When the O interstitial at SiO2/polar GaN interfaces (3.0 Å into the GaN from interface 1, the Ga face, (0001), of GaN against SiO2, bonded to 4 Ga at charge +2, bonded to 3 Ga + 1 N at charge 0) is calculated with r2SCAN (remark: one site in one model; includes a wider rearrangement of the stack; the defect moves or rebonds away from this site; the same calculation in HSE06 missed its lab check), the defect effective U parameter centered on charge state +1 is 0.94 eV. When S on O's site next to Sc on Hf's site in monoclinic HfO2 in P21/c (charge 0, spin 1/2, on the O site with 3 Hf at a mean 2.08 Å, about C1 symmetry, nucleus: Hf with 6 O at 2.04 to 2.21 Å and 1 S at 2.85 Å, 2.85 Å from the atom with the most spin) is calculated with r²SCAN on HSE06 geometries (remark: this charge is never the stable one; the isotropic part lacks core polarization), the isotropic hyperfine coupling constant of ¹⁷⁷Hf is 6.71 MHz and the dipolar ¹⁷⁷Hf hyperfine coupling constant T (A∥ = a_iso + 2T) is 2.79 MHz. When the bound S–vacancy pair, with the vacancy on the N site, in WN in Pm-3m (S coordination: 4 W + 8 N) is calculated with r2SCAN, the minimum S-W distance is 2.26 Å, the minimum S-N distance is 2.92 Å and the distance from S to the nearest ideal N lattice site (vacant) is 0.00 Å. We ran PBEsol on O on S's site next to Ti on Mo's site in 2H-MoS2 in P63/mmc (2H polytype, at the measured lattice, charge -1, Cs symmetry, local vibrational mode: the highest of 3) and found that its harmonic frequency ω is 543 cm-1. We ran rev-vdW-DF2 on the dissociation of adsorbed SiH3Cl into adsorbed SiH2Cl and H on the Co-covered, Si-terminated CoSi2(111) surface (5.4 Co nm⁻²) (1.12 nm² of surface per periodic cell) (remark: not checked against measurements; an adsorbed state may be short-lived; it may split as it lands) and found that its reaction energy relative to isolated adsorbed species, without coadsorbate interactions is -0.36 eV. When Ag on N's site in Ta5N6 in P63/mcm is calculated with RPBE on r²SCAN geometries (remark: not checked against measurements), the Ag impurity formation energy, referenced to bulk Ag and N2 is 4.61 eV. We ran optB88-vdW//rev-vdW-DF2 on CH3CH(CH3)OH* dissociation into CH3CH(CH2)OH* + H* on the Ru(0001) surface at an acac coverage of 2.5 nm⁻² (1.59 nm² cell, acac: acetylacetonate) (remark: the same calculation in rev-vdW-DF2 missed its lab check on clean surfaces' barriers) and found that its activation barrier relative to the adsorbed reactant is 0.98 eV. When vacancy-mediated migration of gallium in TaSi2 in P6222 (at a Si lattice site with a paired Si vacancy, rich limits bounded by the pure elements or by spontaneously forming vacancies, no competing compounds included) is calculated with RPBE on r²SCAN geometries (remark: the same calculation in r2SCAN missed its lab check; diffusion in real samples may be far faster), the Ea for diffusion, equilibrium cv, Ta-rich is 1.87 eV and the Ea for diffusion, equilibrium cv, Si-rich is 2.53 eV. When the band of the symmetric Mo-Cl stretch of Cl bonded to three Mo (mixed with the symmetric W-Cl stretch of Cl bonded to Mo and W; one mode per cell) at the reacting site before the step WCl4* → WCl3* + Cl* (earlier: WCl5 dissociates at its bond to Cl) on adsorbate-free Mo(110) (cell covering 1.1 square nanometres) is calculated with r²SCAN+rVV10 (remark: not checked against measurements), the out-of-plane IR intensity per cell is 3.2 km/mol. When calcium on the silicon site in Pd2Si in P-62m (most favorable crystallographically distinct site) is calculated with RPBE on r²SCAN geometries (remark: not checked against measurements), the solution energy of Ca relative to bulk Ca and bulk Si is 0.82 eV. We ran transition-state theory on rev-vdW-DF2//r²SCAN+rVV10 on the reaction O-SbBr2* + H2O → O-SbBr(OH)* + HBr (co-reactant's ligand exchange; following O-H* + SbBr3 → O-SbBr2* + HBr; the grafted Sb is bonded to one O of the surface) on α-cristobalite SiO2(101) with single silanols (one OH per surface Si) at 4.9 per nm² (cell cross-section 1.63 nm² parallel to the surface) (remark: r2SCAN+rVV10 missed its lab check on barriers; a barrierless path may exist; a lower path may exist; the products lie above the transition state) and found that its base-10 logarithm of the rate constant (s⁻¹) at 300 °C, with the adsorbed state as the initial state is 5.5 and its base-10 logarithm of the rate constant (s⁻¹) at 400 °C, with the adsorbed state as the initial state is 6.4. We ran RPBE on r²SCAN geometries on vacancy-mediated migration of iron in MoC in P-6m2 (occupying the Mo lattice site, associated with a missing Mo atom) (remark: not checked against measurements) and found that its impurity–vacancy binding energy (positive if attractive) is 0.12 eV. When an H atom (of a hydroxyl; nearest O at 0.986 and 1.67 Å; its O has Zn at 2.00 Å (which has 4 O), Zn at 2.03 Å (4 O), Zn at 2.11 Å (4 O)) at interstitial H (charge -1; as a hydroxyl; nearest metals Zn at 2.4 Å, Zn at 2.5 Å, Zn at 2.5 Å, Ga at 2.5 Å and Zn at 2.9 Å) in amorphous InGaZnO_x (In/Ga/Zn molar ratio 1/1/2) is calculated with HSE06 on r²SCAN geometries (remark: such values missed their lab check, which had only other elements; a learned potential made the glass; it may ionize in a larger cell; metals trap two of the electrons, and in HSE06 such forms are almost never as stable as charge +1), the ²H QCC (C_Q) is 0.224 MHz and the η (EFG) is 0.04. When aqueous [Mn(HSO4)(H2O)5]⁺ (octahedral, sextet, ligand bound by 1 sulfuryl O, protonated at sulfuryl O; ligand, in any protonation state: sulfate) is calculated with ωB97M-V/SMD//B3LYP-D4 with no outer waters, the Mn–O (ligand sulfuryl) Wiberg bond order is 0.16, the minimum manganese–water Wiberg bond index is 0.12 and the largest Mn–water Wiberg bond order is 0.16. When a gain peak (mostly the bend of NH bonded to two Si; the lower in wavenumber of 2 such) in the infrared difference spectrum (after less before, reacting groups only, field normal to the surface, 20 cm-1 line width) of the step N-H* + SiCl4 → N-SiCl3* + HCl on β-Si3N4(0001) with 6.0 NH2/nm² and 6.0 NH/nm² (cell covering 1.5 square nanometres) is calculated with r²SCAN+rVV10 (remark: such values missed their lab check in r2SCAN+rVV10; the product may have lower forms), the harmonic frequency ω is 1176 cm-1. When one impact of a neutral 50 eV Ar atom on free monolayer of h-BN (incident at 75° from the normal, on a line that passes 1.75 Å from N at the top and 1.78 Å from B at the top, slab at 0 K, depths below the host's highest atom, negative above it) is calculated with r²SCAN molecular dynamics (remark: one trajectory, not a mean), the instantaneous depth of the bombarding particle 0.8 fs into the trajectory is -3.39 Å, the instantaneous depth of the bombarding particle 5 fs into the trajectory is -3.22 Å, the instantaneous depth of the bombarding particle 9.2 fs into the trajectory is -3.05 Å, the instantaneous depth of the bombarding particle 13.4 fs into the trajectory is -2.89 Å, the instantaneous depth of the bombarding particle 17.6 fs into the trajectory is -2.72 Å and the instantaneous depth of the bombarding particle 21.8 fs into the trajectory is -2.56 Å. We ran r2SCAN on fluorine in an interstitial position complexed with silicon on the zirconium site in monoclinic ZrO2 (charge -1, C1 symmetry, local vibrational mode: the 3rd highest of 4) (remark: its lab check passed, but had no case like this) and found that its harmonic vibrational frequency shift on substituting ³⁰Si for the defect's ²⁸Si is -7.4 cm-1 and its harmonic isotopic shift on replacing ¹⁶O with ¹⁸O at a site 1.60 Å from the defect's Si is -23.5 cm-1. When wurtzite AlN doped with 4.17% Sb on the cation sites (zero stress, single Al46Sb2N48 SQS, lowest-energy unconstrained switching path found, 48 f.u. reversed) is calculated with HSE06 on r²SCAN+rVV10 geometries (remark: not checked against measurements; may not be the barrier out of the starting state; the saddle is unconfirmed), the activation barrier for ferroelectric switching is 85.0 meV per formula unit. When platinum in an interstitial position in fluorite CaF2 is calculated with r2SCAN (remark: the guest may have taken a host atom's site), the shortest Pt–F bond length, q = +4 is 1.92 Å and the shortest Pt–F bond length, q = +3 is 1.97 Å. We ran LAK on r²SCAN geometries on F-doped anatase TiO2 (I41/amd) with 1.56% of the O sites substituted (9.1×10²⁰ cm⁻³) (without spin-orbit coupling, periodic arrangement of neutral dopant atoms, undoped bulk r2SCAN cell dimensions) (remark: the same calculation in HSE06 missed its lab check) and found that its free-carrier optical mass for light polarised along c (rigid-band host, equal electron concentration) is 6.08 m_0 and its basal-plane (⊥ c) electron conductivity mass of the pristine host under equivalent rigid-band n-type doping is 0.635 m_0. We ran RPBE on rescaled r²SCAN geometries on a freestanding 0.64 nm (111) film of TaC in Fm-3m (5 atomic layers thick, Ta-terminated top and bottom, current in the [10-1] direction at 300 K) (remark: not checked against measurements) and found that its Sharvin conductance per unit width with EF shifted by -0.2 eV is 8.97 G₀/nm, its Sharvin conductance per unit width with EF shifted by -0.1 eV is 8.96 G₀/nm, its Sharvin conductance per unit width with EF shifted by +0.1 eV is 6.00 G₀/nm and its Sharvin conductance per unit width with EF shifted by +0.2 eV is 5.79 G₀/nm. When an Ag atom dissolved interstitially in amorphous Ru46W28N26 (initial guess: largest voids, structure relaxed, mean across sites) is calculated with r2SCAN (remark: a learned potential made the glass), the QTAIM charge of Ag at the equilibrium position is 0.04 e, the Bader volume of Ag at rest is 16.2 Å^3, the local moment on the Ag atom at its resting site is 0 Bohr magnetons and the equilibrium distance between Ag and the closest atom is 2.47 Å. We ran rev-vdW-DF2 on Ir_Si in WSi2(112) (tetragonal phase, Si termination, depth 0.5 Å) and found that its height of Ir relative to the top atomic plane of the clean surface is -0.22 Å, its deviation of the iridium atom from the regular lattice position is 0.31 Å, its shortest Ir–Si distance is 2.35 Å, its shortest Ir–W distance is 2.73 Å, its q_Bader(Ir) is -1.18 e and its maximal displacement magnitude among host atoms is 0.40 Å. When technetium on the germanium site in tetragonal GeO2 (total spin moment of 2 μB in the +1 charge state and 3 μB in the 0 charge state) is calculated with DD-r²SCAN (remark: such values missed their lab check), the Franck–Condon energy EFC in final charge state +1, from the ground-state geometry of initial charge state 0 is 0.89 eV, the HR factor, q = +1, starting at the q = 0 geometry is 12, the accepting-mode phonon energy ħΩ for charge state +1, along the +1/0 configuration coordinate is 66 meV, the Franck–Condon energy EFC in final charge state 0, from the ground-state geometry of initial charge state +1 is 0.96 eV, the HR factor, q = 0, starting at the q = +1 geometry is 13 and the accepting-mode phonon energy ħΩ for charge state 0, along the +1/0 configuration coordinate is 68 meV. When the reaction HCN* → CH* + N* on Pt(111) is calculated with rev-vdW-DF2 (remark: not checked against measurements), the reaction energy relative to isolated adsorbed species, without coadsorbate interactions is -0.51 eV. We ran r²SCAN+rVV10 on a shorted ferroelectric capacitor with P4mm KNbO3(001) meeting the terminal Ni plane of NiAl(001) at both interfaces (16 cation-plane slab terminated by NbO2 at the bottom and KO at the top, NiAl electrodes (CsCl structure type) strained in-plane to the film, abrupt interfaces, single domain, P up (away from the bottom interface), planes counted starting at the interface P points away from) (remark: not checked against measurements) and found that its layer-projected DOS at the Fermi energy, cation layer 7 is 0.0092 per eV per cation, its layer-projected DOS at the Fermi energy, cation layer 8 is 0.00019 per eV per cation, its layer-projected DOS at the Fermi energy, cation layer 9 is 0.014 per eV per cation, its layer-projected DOS at the Fermi energy, cation layer 10 is 0.00028 per eV per cation, its layer-projected DOS at the Fermi energy, cation layer 11 is 0.020 per eV per cation and its layer-projected DOS at the Fermi energy, cation layer 12 is 0.00040 per eV per cation. We ran r2SCAN on an O atom (bonded to 1 In and 2 Ga; 2.48 Å from the defect) at interstitial H (charge -1; as H on metal; nearest metals Ga at 1.5 Å, Ga at 2.6 Å, Ga at 2.7 Å, In at 2.8 Å and Ga at 3.1 Å) in amorphous In-Ga oxide (In:Ga = 1:5) (remark: such values missed their lab check; a learned potential made the glass; usually not the lowest form at this charge; includes a lasting rearrangement of the glass; the sign means little, as η is near 1) and found that its nuclear quadrupole coupling constant C_Q of ¹⁷O is 5.23 MHz and its η (EFG) is 0.95. We ran r2SCAN on an O atom (bonded to 1 In, 1 Ga and 1 Zn; 2.88 Å from the defect) at interstitial H (charge -1; as H on metal; nearest metals Ga at 1.6 Å, In at 1.9 Å, Zn at 2.7 Å, Zn at 3.0 Å and Ga at 3.2 Å) in amorphous InGaZnO_x (In/Ga/Zn molar ratio 2/1/3) (remark: such values missed their lab check; a learned potential made the glass; usually not the lowest form at this charge) and found that its nuclear quadrupole coupling constant C_Q of ¹⁷O is -4.16 MHz and its η (EFG) is 0.49. We ran r²SCAN+rVV10 on one He atom in Na2Si2O5 glass (at rest in the lowest-energy site of one cell, centered 2.67 Å from the nearest atom of the pristine glass, shortest contact He–Na 2.67 Å) (remark: a learned potential made the glass) and found that its highest harmonic vibrational wavenumber of the guest in the rigid glass is 220 cm-1 and its 2nd highest harmonic normal-mode frequency of the gas species with the glass network fixed is 90 cm-1. We ran LAK on r²SCAN geometries on an O atom (bonded to 3 In; 1.79 Å from the defect) at interstitial H (charge -1; as a hydroxyl; nearest metals Zn at 2.5 Å, In at 2.6 Å, In at 2.9 Å, In at 2.9 Å and In at 3.0 Å) in amorphous In-Zn oxide (In:Zn = 5:1) (remark: such values missed their lab check; a learned potential made the glass; it may ionize in a larger cell; metals trap two of the electrons, and in HSE06 such forms are almost never as stable as charge +1) and found that its nuclear quadrupole coupling constant C_Q of ¹⁷O is 3.54 MHz. We ran r²SCAN+rVV10 on the ligand transfer F* + AlCl(CH3)2 → CH3* + AlFCl(CH3), which hands CH3 to a top Al atom (originally bonded to 6 F; already with 2 CH3 in place of as many F) on α-AlF3(01-12) at its sixfold site (1.92 nm² cell) (remark: this method missed its lab check on barriers; a higher saddle may lie on the way; a lower path may exist; other bonds change too; the barrier may be largely the molecule's release from another site) and found that its ΔE‡ relative to the adsorbed state is 1.11 eV, its saddle-point energy relative to the separated reactants is -1.00 eV, its reverse activation energy from an intermediate is 0.76 eV and its Ea,overall (largest rise from any state to a later one, incl. desorption) is 2.82 eV. We ran HSE06 on r²SCAN geometries on an O atom (bonded to 1 Ga and 3 Zn; 3.01 Å from the defect) at an O vacancy with one H 2.4 Å away (charge -1; as H on metal; the missing O was bonded to 1 In, 1 Ga and 2 Zn; the metals nearest to the vacant site are In at 1.7 Å, In at 1.9 Å, Ga at 2.5 Å, In at 2.5 Å and In at 3.4 Å) in amorphous In-Ga-Zn oxide (In:Ga:Zn = 3:2:1) (remark: such values missed their lab check; a learned potential made the glass; it may ionize in a larger cell; metals trap two of the electrons, and in HSE06 such forms are almost never as stable as charge +1) and found that its nuclear quadrupole coupling constant C_Q of ¹⁷O is -2.66 MHz.